[MACE-MPA-0 (machine-learned potential)] Mg₆Ir₄ZnCdSi₄ [#8]: polycrystalline shear modulus in the Voigt-Reuss-Hill approximation = 60.09 GPa, Young's modulus (Voigt–Reuss–Hill average) = 155.3 GPa, Γ-point frequency of the computational cell's topmost phonon branch = 348.0 cm^-1, ΔE_mix vs. P3m1 Mg₃Ir₂ZnSi₂ and P3m1 Mg₃Ir₂CdSi₂ = 2.364 meV per atom, polycrystalline Poisson's ratio ν (Hill average) = 0.292, longitudinal wave velocity of the polycrystalline aggregate = 5.213 km s⁻¹
[PET-OMat-S (machine-learned potential)] Cu₂In₂Te₃S [#5]: polycrystalline shear modulus in the Voigt-Reuss-Hill approximation = 19.53 GPa, Young's modulus (Voigt–Reuss–Hill average) = 51.46 GPa, Γ-point frequency of the computational cell's topmost phonon branch = 264.8 cm^-1, ΔE_mix vs. I4̄2d CuInS₂ and I4̄2d CuInTe₂ = 17.46 meV per atom, polycrystalline Poisson's ratio ν (Hill average) = 0.317, longitudinal wave velocity of the polycrystalline aggregate = 3.607 km s⁻¹
[PBEsol] BeZn7Te8 [Amm2]: polycrystalline shear modulus in the Voigt-Reuss-Hill approximation = 25.65 GPa, Young's modulus (Voigt–Reuss–Hill average) = 65.98 GPa, polycrystalline Poisson's ratio ν (Hill average) = 0.286
[EAM (force field)] Co₃PdNi₂ [#156]: polycrystalline shear modulus in the Voigt-Reuss-Hill approximation = 63.74 GPa, Young's modulus (Voigt–Reuss–Hill average) = 170.4 GPa, elastic tensor component C11 = 276.9 GPa, elastic tensor component C12 = 129.2 GPa, elastic tensor component C13 = 112.0 GPa, elastic tensor component C33 = 308.2 GPa
[MACE-MPA-0 (machine-learned potential)] Ti2NbNi3Cu3Al3 [Imm2]: polycrystalline shear modulus in the Voigt-Reuss-Hill approximation = 57.73 GPa, Young's modulus (Voigt–Reuss–Hill average) = 154.4 GPa, Γ-point frequency of the computational cell's topmost phonon branch = 311.0 cm^-1, ΔE_mix vs. F4̄3m TiNiCuAl and F4̄3m NbNiCuAl = -2.530 meV per atom, polycrystalline Poisson's ratio ν (Hill average) = 0.338, longitudinal wave velocity of the polycrystalline aggregate = 5.984 km s⁻¹
[PET-OMAD-S (machine-learned potential)] K₂LiRhH₆ [#225]: polycrystalline shear modulus in the Voigt-Reuss-Hill approximation = 22.84 GPa, Young's modulus (Voigt–Reuss–Hill average) = 53.52 GPa, elastic tensor component C11 = 45.46 GPa, elastic tensor component C12 = 18.01 GPa, elastic tensor component C44 = 32.13 GPa, Γ-point frequency of the computational cell's topmost phonon branch = 1841 cm^-1
[PBEsol] Zr3TeSe2 [R32]: polycrystalline shear modulus in the Voigt-Reuss-Hill approximation = 71.52 GPa, Young's modulus (Voigt–Reuss–Hill average) = 178.9 GPa, Γ-point frequency of the computational cell's topmost phonon branch = 250.1 cm^-1, ΔE_mix vs. P6̄m2 ZrTe and P6̄m2 ZrSe = 47.54 meV per atom, polycrystalline Poisson's ratio ν (Hill average) = 0.251, longitudinal wave velocity of the polycrystalline aggregate = 5.377 km s⁻¹
[MACE-MPA-0 (machine-learned potential)] Ti3RuZn2 [P4/mmm]: polycrystalline shear modulus in the Voigt-Reuss-Hill approximation = 63.93 GPa, Young's modulus (Voigt–Reuss–Hill average) = 165.5 GPa, elastic tensor component C11 = 200.7 GPa, elastic tensor component C12 = 118.2 GPa, elastic tensor component C13 = 100.9 GPa, elastic tensor component C33 = 174.4 GPa